DFT (LDA) run on CdSc2Se4, 2D form finished: computed E_g (direct) = 1.305 eV
GW (G0W0@PBE) run on ordered AlP0.5As0.5 (space group R3m, No. 160), uniaxial strain ∥ [11-20]: +1.5% finished: computed E_g (direct) = 2.825 eV
B3LYP run on Sn2GeSiO8 (space group Cmm2) finished: computed E_g (direct) = 3.622 eV
HSE06@PBE run on TaNbO5 (space group Pmm2, No. 25), under +1.12% shear between [100] and [001] finished: computed E_g (direct) = 4.617 eV
DFT-PBE run on ScAlCO (space group P63mc) finished: computed E_g (direct) = 2.348 eV
HSE06@PBE run on Cd2ZnS3 (space group P3m1, No. 156) finished: computed E_g (direct) = 2.080 eV
DFT (LDA) run on ScBN2 (space group P3m1, No. 156), keeping the AlBN2 lattice finished: computed E_g (direct) = 1.938 eV
DFT (LDA) run on InAlZnO4 (space group R3m, No. 160) finished: computed E_g (direct) = 1.858 eV